First-principles data

initially clean amorphous HfO2 after adsorption of 7.5 HF/nm², reaction HF(g) → HF(surface, split or whole), 1.20 nm² slab cell by HSE06//r²SCAN+rVV10 (remark: not checked against measurements; a rebuilt layer, which a real surface needn't reach; one patch of a glass that a learned potential made) → mean reaction energy between zero coverage and this coverage -1.47 eV, mean reaction energy between 5.0 nm⁻² and this coverage -1.13 eV
amorphous InGaZnO4 (cooled at 270 K/ps), O atom (bonded to 2 Ga and 2 Zn; 3.70 Å from the defect) at an O vacancy holding one H (charge +1; as H on metal; the missing O was bonded to 2 In, 1 Ga and 1 Zn; nearest metals Ga at 1.8 Å, Zn at 2.2 Å, In at 2.6 Å, In at 2.8 Å and Ga at 3.3 Å) by r2SCAN meta-GGA (remark: not checked against measurements; a learned potential made the glass; without the cell's charged background, about 0.2 eV higher per unit of positive charge; with the core hole its sign may differ) → initial-state contribution to the O 1s binding energy shift from the average over O atoms in the defect-free film 0.26 eV, defect-induced initial-state shift in the O 1s binding energy of the same atom -0.13 eV
self-trapped-hole peroxide state (q = +2) in a-In-Ga-Zn-O with In:Ga:Zn = 3:1:2, on atoms within a few Å of an O site at the top of the valence band, originally bonded to Ga at 1.97 Å, Zn at 1.97 Å, Zn at 2.01 Å, Zn at 2.03 Å, Fermi level at the conduction band minimum, against the perfect film by DD-PBE0 (remark: a learned potential made the glass; not checked against measurements, and a related check on crystals missed; one site in one model) → E_form, charge state +2 3.39 eV
Co(0001) surface with an adatom, reaction Co* + 2 Hacac(g) → Co(acac)2(g) + H2(g) at the added Co atom (originally bonded to 3 Co), 1.31 nm² slab cell by RPBE//r²SCAN+rVV10 (remark: not checked against measurements; another spin state is close in energy) → overall reaction energy per atom removed 0.00 eV